First-principles data

r2SCAN run on Ca6In2ON in Fm-3m finished: D(EF) = 0.61 per eV per atom
r²SCAN+rVV10 run on BaPtSb2 in Cmcm (remark: metallic, and in good metals electrons carry most of the heat) finished: bulk modulus divided by modulus of rigidity = 2.30, longitudinal wave speed cL = 3.59 km s⁻¹, transverse sound velocity = 1.88 km s⁻¹, Debye-averaged speed of sound = 2.11 km s⁻¹, Debye temperature θD = 207 K, κ_min = 0.45 W m-1 K-1
r2SCAN run on FeNi3Pt12 in P4/mmm finished: electric field gradient Vzz at Fe = -0.48 ×10²¹ V/m², Fe quadrupolar asymmetry parameter ηQ = 0.00
r2SCAN run on CaRhRuO6 in P-31c finished: mean net atomic charge of Ca from Bader analysis = 1.68 e, mean net atomic charge of Rh from Bader analysis = 1.78 e, mean net atomic charge of Ru from Bader analysis = 2.19 e, mean net atomic charge of O from Bader analysis = -0.94 e
r2SCAN run on AgSn2(PO4)3 in R-3c, 119Sn Mössbauer spectrum finished: δ(Sn) relative to CaSnO3 or SnO2 = -0.37 mm/s, quadrupole splitting ΔEQ of Sn = 0.02 mm/s, electric field gradient Vzz at Sn = -0.23 ×10²¹ V/m², Sn quadrupolar asymmetry parameter ηQ = 0.00
r2SCAN run on MoFe2Pt in I-4m2 finished: mean net atomic charge of Mo from Bader analysis = 0.69 e, mean net atomic charge of Fe from Bader analysis = 0.28 e, mean net atomic charge of Pt from Bader analysis = -1.25 e
HSE06 run on Ba2NiUO6 in Fm-3m finished: largest unsigned sphere-projected magnetic moment among nickel sites = 1.71 Bohr magnetons, largest unsigned sphere-projected magnetic moment among uranium sites = 0.10 Bohr magnetons
r2SCAN run on KTeO2F in P2_1/c finished: VB1–VB2 splitting = 0.00 eV
r²SCAN+rVV10 run on C16H12BrN3S in P-1 finished: effective hole mass 10° away from the [101] direction = 3.1 m_0, effective mass of holes at 23° to the a-axis = 3.2 m_0, hole effective mass at 7° from the normal to the ac plane = 15 m_0
r2SCAN run on K2Cu(SeO4)2 in P-1 finished: E_f = -1.17 eV per atom
r2SCAN run on NaLi2TlCl6 in R3 finished: me* = 1.40 m_0
r2SCAN run on Ba2SrGa2Al3 in P6_3/mmc finished: abs. cross section per particle volume (small sphere in water, 400–700 nm) = 14 μm²/μm³, abs. cross section per particle volume (small sphere in water, 700–1350 nm) = 4.6 μm²/μm³
r²SCAN+rVV10 run on C10H6AgNO2 in C2/c finished: shear modulus = 7.4 GPa, E = 19.9 GPa, Poisson's ratio = 0.35, mass per unit volume = 2.33 g/cm³, bulk modulus = 17.3 GPa, universal anisotropy index (5G_V/GR + KV/KR − 6) = 8.4
r²SCAN+rVV10 shifted to the HSE06 gap run on ordered Sr3SbAs0.5P0.5 in P2_1/c finished: RI at 589 nm (vibration direction 9° from a) = 3.48, RI at 589 nm (close to the ab-plane normal) = 3.57, refractive index nb at 589 nm = 3.71
r2SCAN run on HoRu3B2 in P6/mmm finished: B quadrupolar coupling constant CQ (absolute value) = 0.173 MHz, maximum boron nuclear quadrupole resonance (NQR) frequency = 0.086 MHz
r2SCAN run on Sr2NiPt4Ge3 in P-4m2 finished: plasma energy = 3.40 eV, root-mean-square Fermi velocity = 4.08 ×10⁵ m/s, product of electrical resistivity ρ and carrier mean free path λ = 18.6 ×10⁻¹⁶ Ω m², minimum plasma frequency = 1.83 eV, max. plasma freq. = 3.96 eV, electrical resistivity times electron mean free path (ρ·λ) for transport along the best axis = 14.0 ×10⁻¹⁶ Ω m²